Calculated properties

Calculations on vanadium replacing B in cubic boron nitride (BN) [F4̄3m] (charge -1, spin 3/2, about C3v symmetry, nucleus: V with 4 N at 1.85 to 1.86 Å, part of the defect and with the most spin) with DFT-HSE06 (remark: transition-metal guests' couplings missed their lab check; the orbital term is left out, and may be large) yield a dipolar ⁵¹V hyperfine coupling T (A∥ = a_iso + 2T) of 19.4 MHz.